Simulation summary

We ran PBEsol0 on Pb-site Bi in PbCuYS3 (Pnma) (substitution level 1/8) and found that its theoretical energy gap between occupied and unoccupied states is 1.263 eV, its total magnetization of the cell is 1 Bohr magnetons and its largest local magnetic moment (spin contribution) is 0.331 Bohr magnetons.
We ran DFT-HSE06 on the Au5Ta(010) surface (Amm2) (8.4-Å-thick slab) (remark: doubtful: the cells may differ in a second way, such as a distortion that only some of them made, so their differences needn't come from the stated change) and found that its near-Fermi-level density of states (DOS, window half-width ≈ 0.2 eV) is 0.369 states/eV per atom.
We ran PET-OMAD-S (machine-learned potential) on Cu-site Ag in Ga2CuAu4Sr (R-3m) (substitution level 1/4) and found that its ΔE_sub is 0.3 eV.
We ran DFT-r2SCAN on nadorite (PbSbO2Cl) and found that its formation energy from the elements is -1.5 eV atom⁻¹.